DFT results

Within strained cells' levels (r²SCAN, without spin-orbit coupling), ZnSc2Se4 spinel is found to have an electron DP constant of 1.3 eV.

Within strained cells' levels (r²SCAN, without spin-orbit coupling), tetragonal Ag2HgSiSe4 in I-42m is found to have an electron DP constant of 4.8 eV.

tetragonal ordered CdTe0.25S0.75 in I-42m (temperature: 300, bands: hse06, carriers: electrons, doping: 19) was studied in strained cells' levels (r²SCAN, without spin-orbit coupling), where its electron DP constant equals 3.9 eV.

Within strained cells' levels (r²SCAN, without spin-orbit coupling), Cs2P2S6 in Immm is found to have an electron DP constant of 1.2 eV.

Within strained cells' levels (r²SCAN, without spin-orbit coupling), monoclinic ordered Mg0.8Zn0.2Se in P21 (temperature: 900, bands: hse06, carriers: electrons, doping: 19) is found to have an electron DP constant of 3.9 eV.

rhombohedral InSbTe3 in R3m was studied in strained cells' levels (r²SCAN, without spin-orbit coupling), where its electron DP constant equals 1.5 eV.

tetragonal ZnIn2GeN4 in I-42m was studied in strained cells' levels (r²SCAN, without spin-orbit coupling), where its electron DP constant equals 4.3 eV.

HgZn3Te4 in Pmn21 was studied in strained cells' levels (r²SCAN, without spin-orbit coupling), where its electron DP constant equals 6.8 eV.

Within strained cells' levels (r²SCAN, without spin-orbit coupling), monoclinic SrSnI4 in C2/m is found to have an electron DP constant of 2.1 eV.

Within strained cells' levels (r²SCAN, without spin-orbit coupling), triclinic La4In4O11 in P1 is found to have an electron DP constant of 4.4 eV.

Within strained cells' levels (r²SCAN, without spin-orbit coupling), trigonal AlSiP in P3m1 (temperature: 600, bands: hse06, carriers: electrons, doping: 19) is found to have an electron DP constant of 3.5 eV.

tetragonal ordered Mg0.4Hg0.2Zn0.4Se in I-4m2 was studied in strained cells' levels (r²SCAN, without spin-orbit coupling), where its electron DP constant equals 4.3 eV.

AsSe2 in P21 (temperature: 600, bands: hse06, carriers: electrons, doping: 19) was studied in strained cells' levels (r²SCAN, without spin-orbit coupling), where its electron DP constant equals 2.6 eV.

hexagonal CeOBr2 in P63/mmc was studied in strained cells' levels (r²SCAN, without spin-orbit coupling), where its electron DP constant equals 2.0 eV.

La2GeCl2 in P-3m1 (temperature: 900, bands: hse06, carriers: electrons, doping: 19) was studied in strained cells' levels (r²SCAN, without spin-orbit coupling), where its electron DP constant equals 2.2 eV.

Within strained cells' levels (r²SCAN, without spin-orbit coupling), monoclinic Ag2HgGeTe3S in Cm is found to have an electron DP constant of 4.3 eV.

tetragonal Ag2GaBO4 in I-4 was studied in strained cells' levels (r²SCAN, without spin-orbit coupling), where its electron DP constant equals 4.1 eV.

InSnTe3 in R-3 (temperature: 900, bands: hse06, carriers: electrons, doping: 19) was studied in strained cells' levels (r²SCAN, without spin-orbit coupling), where its electron DP constant equals 4.3 eV.

Within strained cells' levels (r²SCAN, without spin-orbit coupling), tetragonal Ga2SiTe in P-4m2 (temperature: 600, bands: hse06, carriers: electrons, doping: 19) is found to have an electron DP constant of 1.6 eV.

orthorhombic BaYCuTe3 in Cmcm was studied in strained cells' levels (r²SCAN, without spin-orbit coupling), where its electron DP constant equals 1.7 eV.

ilmenite-type NaBiO3 was studied in strained cells' levels (r²SCAN, without spin-orbit coupling), where its electron DP constant equals 3.9 eV.

Within strained cells' levels (r²SCAN, without spin-orbit coupling), triclinic Cu2ZnGeTeS3 in P1 (temperature: 600, bands: hse06, carriers: electrons, doping: 19) is found to have an electron DP constant of 5.7 eV.

Within strained cells' levels (r²SCAN, without spin-orbit coupling), monoclinic YCuTe2 in P2/m is found to have an electron DP constant of 1.7 eV.

ilmenite-type CuVO3 in R-3 was studied in strained cells' levels (r²SCAN, without spin-orbit coupling), where its electron DP constant equals 1.9 eV.